Simulation summary

Compound & Symmetry & System & Theory & Remark & Result \\
\hline
Br2 O4 Pb2 Sn1 Te1 & Amm2, No. 38 & ε_biax = +1.2% in the (100) plane & r2SCAN+SOC & - & hole effective mass (harmonic mean over directions) 1.193 m₀; ΔE vs. the undeformed cell 1.645 meV/atom; ⟨σ∥⟩ (tension positive) 1.046 GPa \\
C13H10P4O5 & C2, No. 5 & - & r2SCAN+D3(BJ) & doubtful & hole effective mass (harmonic mean over directions) 2.674 m₀ \\